WC predicts that Mg3SbH3 (Pm-3m) has a hole mass (harmonic mean over directions) of 0.567 m_e.

PBE predicts that B2 AgMg has a lattice constant a of 3.333 Å, a density of 5.929 g/cm³ and a mean distance to the nearest neighbour of 2.886 Å. Experimentally, it has a = 3.32 Å (B2) and a density of 6.042 g/cm³ (single crystal, 298 K).